Calculated properties

We ran r2SCAN+rVV10 with HSE06 band edges on a Te self-interstitial in tetradymite Bi2Te2S (Δμ at the growth limit of lowest defect ΔHf) (remark: further charges may be stable) and found that its defect formation energy at mid-gap is 1.81 eV.
When Ca vacancy migration in NbCaO4 (No. 2) (ion charge: 2, path: the easiest) is calculated with HSE06 on a learned potential's paths, the activation barrier for hopping is 1.49 eV.